G0W0 from HSE06 with spin-orbit coupling run on HgIn2SnAs4 [#121], start: HSE06 finished: G0W0 class margin = 0.06 eV, E_inv (G0W0, negative for inverted bands) = -0.22 eV